Calculated properties

| Crystal | Symmetry | Method | Mean Bader basin volume (Y) [Å³] | Mean Bader basin volume (Mg) [Å³] | Mean Bader basin volume (O) [Å³] |
|---|---|---|---|---|---|
| Y3MgO | Pm-3m | r2SCAN meta-GGA | 23.6 | 28.7 | 13.5 |